First-principles data

wurtzite-type AlN with indium substituted on 8.33% of the cation sites ((0001) film with ε<sub>xx</sub> = ε<sub>yy</sub> = -2% in the film plane, one Al<sub>44</sub>In<sub>4</sub>N<sub>48</sub> SQS supercell, all dipoles reversed together via the layered hexagonal structure) was studied in r2SCAN meta-GGA (remark: the same calculation in r2SCAN+rVV10 missed its lab check; real films switch at far lower fields), where its intrinsic coercive field from max. dE/dP along the path, forward switching equals 49.9 MV/cm and its theoretical intrinsic coercivity from the steepest slope of the polarization-reversal path, backward equals 49.9 MV/cm.
polar orthorhombic (Pca21) HfO<sub>2</sub> with Mg on 3.12% of the cation sites and compensating vacancies on 1.56% of the O sites ((001) epitaxial film, biaxial strain of 0%, alloy modelled by one Hf<sub>31</sub>MgO<sub>63</sub> SQS, spatially uniform switching where the spacer layers turn polar and the polar layers turn into spacers) was studied in DFT-LDA (remark: the same calculation in r2SCAN+rVV10 missed its lab check; real films switch at far lower fields), where its intrinsic coercive field from max. dE/dP along the path, forward switching equals 27.1 MV/cm and its theoretical intrinsic coercivity from the steepest slope of the polarization-reversal path, backward equals 27.4 MV/cm.